Computed values

compound	space group	functional	surface energy γ [J m-2]
Hf<sub>2</sub>Y<sub>2</sub>N<sub>3</sub>(001) surface	#12	DFT (r2SCAN)	1.80